LiVF₃ [#161], temperature: 300 | HSE06 (remark: without scattering by spins) | lattice thermal conductivity in its best direction at 300 K by the Boltzmann equation in HSE06: 3.89 W/(m K) | mean lattice thermal conductivity with one isotope of each element at 300 K by the Boltzmann equation in HSE06: 3.62 W/(m K) | lattice thermal conductivity along a at 300 K by the Boltzmann equation in HSE06: 3.47 W/(m K) | lattice thermal conductivity along b at 300 K by the Boltzmann equation in HSE06: 3.47 W/(m K) | lattice thermal conductivity along c at 300 K by the Boltzmann equation in HSE06: 3.89 W/(m K)
Hf₆CN₂ [#162] | r²SCAN | formation energy: -1.16 eV per atom
Fe₆Co [#166] | r²SCAN | density: 8.13 g/cm³ | energy above competing phases: 7 meV/atom | cohesive energy: 4.74 eV/atom | states at Fermi level: 0.59 per eV per atom
FeSb3O7 [C2221] | r²SCAN | largest atomic moment: 3.79 μB | magnetisation: 0.00 T | lead of parallel spins over the best other order: -105 meV per magnetic atom
Y₂CoIn₈ [#123], (101) surface plane | r²SCAN | surface energy: 0.93 J/m²
SrLuCuSe3 [Cmcm], (130) surface | r²SCAN | ionization energy: 4.29 eV
CdWN₂ [#194] | r²SCAN | free path beyond which half of the heat is carried at 300 K by the Boltzmann equation in r2SCAN: 109.0 nm | share of the heat-carrying phonons' scattering that is by four-phonon collisions at 300 K by the Boltzmann equation in r2SCAN: 9.1 % | share of the lattice thermal conductivity in r2SCAN at 300 K that is left in grains of 50 nm: 38.9 %
Sc₆Co₂Ru [#71] | r2SCAN, with independent particles | film's extinction coefficient k at 193 nm: 1.98 | film's refractive index n at 193 nm: 0.92
AgIn2AsTe2 [I-4m2] | Boltzmann equation in r2SCAN | share of the lattice thermal conductivity that is tunnelling between modes at 300 K by the Boltzmann equation in r2SCAN: 2.95 % | mean width of the phonons, as a share of their frequency, in r2SCAN at 300 K: 3.2 %
Pr4Co2Sn5 [C2/m] | r²SCAN | shear modulus: 39 GPa | Young's modulus: 98 GPa
KLaSi(CN₂)₄ [#18] | r2SCAN+rVV10 | volume: 16.3 Å³ per atom
Ti₄GaC₂ [#63] | r2SCAN+rVV10, from the optical spectrum | plasma energy of the free electrons: 3.40 eV
LuZnAsO [#129] | r²SCAN | density: 8.30 g/cm³ | energy above competing phases: 20 meV/atom | cohesive energy: 4.84 eV/atom
KMgAs [#129] | r2SCAN+rVV10 | shear modulus: 20 GPa | Young's modulus: 51 GPa
HgCd₃Se₄ [#215] | an optimally tuned hybrid with spin-orbit coupling | computed band gap: 1.24 eV
Zn₂InPN₄ [#31] | r²SCAN | largest coupling of a longitudinal thickness vibration: 2.4 % | largest longitudinal piezoelectric strain coefficient: 3.9 pC/N | largest longitudinal piezoelectric stress coefficient: 0.93 C/m² | largest transverse coefficient e31,f of a clamped film: 0.89 C/m² | largest longitudinal piezoelectric voltage coefficient: 36.6 mV m/N | largest harvesting figure e31,f²/ε: 7.8 GPa